First-principles data

| compound | theory | remark | barrier height for holes going from CeO₂ to PrN [eV] | barrier height for electrons going from PrN to CeO₂ [eV] |
|---|---|---|---|---|
| cubic PrN (100) with a cubic CeO₂ (110) overlayer | r2SCAN+rVV10 with HSE06 band edges | 4f levels left out | -2.49 | 0.568 |